## low-density non-crystalline InGaZnO4 (mass density 4.75 g/cm³), O atom (bonded to 2 In and 1 Zn; 3.94 Å from the defect) at an O vacancy holding one H (charge +1; as H on metal; the missing O was bonded to 2 In and 1 Ga; nearest metals Ga at 1.7 Å, In at 2.0 Å, In at 2.4 Å, Ga at 3.3 Å and Zn at 3.8 Å)
HSE06 on r²SCAN geometries results
remark: such values missed their lab check; a learned potential made the glass
¹⁷O quadrupolar coupling constant C_Q: 4.45 MHz

## amorphous Si3N4 with surface densities of 4.3 NH2 and 4.3 NH per nm², reaction Mo(CO)6 → Mo(CO)5* + CO at a full inhibitor layer of 1,2,4-triazole (bound by triazole + NH2* → C2H2N3* + NH3; 3.4 per nm²), less one molecule per cell,, 1.16 nm² of surface per supercell
r²SCAN+rVV10 results
remark: not checked against measurements; its edge-sharing tetrahedra may be unusually reactive; one patch of a glass that a learned potential made; the slab has a lower form
transition-state level, with the zero of energy at the separated reactants: 0.91 eV
barrier height measured from the adsorbed state: 1.63 eV
change in transition-state energy due to the inhibitor (inhibited − uninhibited, most favorable site on each): 0.37 eV
reaction energy from the separated reactants to the adsorbed products: 0.26 eV
ΔE, separated reactants → separated products: 0.38 eV